DFT (r2SCAN) run on Ni4Zn, (110) surface slab, parent-cubic {210} orientation, with a thickness of about 12 Å finished: magnetization M = 0.43 μ_B/atom
HSE12s run on Co2Pd2Ni(11-20) slab in R3m, #160, 6.5 Å thin film (remark: doubtful: the run may have ended in a false, metastable or unconverged electronic or spin state) finished: magnetization M = 1.13 μ_B/atom
DFT-LDA run on UPtIn in P-62m, #189 finished: magnetization M = 0.70 μ_B/atom; vs observed: saturation moment per atom 0.0833 μB (Fe2P type, polycrystal, 4.2 K, spontaneous moment)
DFT (PBEsol) run on CrCdO6I in P312, #149 (remark: not the ground state) finished: magnetization M = 0.32 μ_B/atom
DFT-LDA run on MnCo5 in P4/mmm, #123 (remark: doubtful) finished: magnetization M = 0.80 μ_B/atom
hybrid DFT (HSE06) run on Mg4Co in C2/c finished: magnetization M = 0.28 μ_B/atom
DFT (r2SCAN) run on NpBr3 in P63/m finished: magnetization M = 1.00 μ_B/atom
DFT (PBEsol) run on Mn8FeCoPt6 in Fmmm, #69 (remark: not the ground state) finished: magnetization M = 2.15 μ_B/atom